Computed values

Crystal; System; Theory; Remark; Log10 of the rate constant of crossing the barrier in s⁻¹ (from the adsorbed state, 100 °C); Log10 of the rate constant of crossing the barrier in s⁻¹ (from the adsorbed state, 200 °C); Log10 of the rate constant of crossing the barrier in s⁻¹ (from the adsorbed state, 300 °C); Log10 of the rate constant of crossing the barrier in s⁻¹ (from the adsorbed state, 400 °C)
α-cristobalite SiO2(101) surface with 4.9 single silanol groups/nm²; reaction O-H* + Mg(EtCp)2 → O-Mg(EtCp)* + EtCpH (first ligand exchange), calculated in a cell of 1.63 square nanometers; transition-state theory on HSE06-D3(BJ)//r2SCAN+rVV10 with a ωB97M-V cluster correction; "r2SCAN+rVV10 missed its lab check on barriers; the products lie above the transition state"; 9.1; 9.9; 10.4; 10.8